formula, symmetry, functional, shear modulus [GPa], elastic modulus (E) [GPa]
Y5ZrGe3Se3, Cm, r2SCAN, 51, 126
Pd2PtAl6, Immm, PBEsol, 38, 103
full-Heusler Fe2VSi, -, r2SCAN, 131, 325
GaAl3P4, P3m1, r2SCAN, 52, 130
Sc3RhS6, C2/c, r2SCAN+D4, 39, 98
LaPd5Si, P4/mmm, r2SCAN, 46, 125
Hf3Te2, I4/mmm, r2SCAN, 29, 70
β′-arsenic telluride, -, r2SCAN+rVV10, 20, 48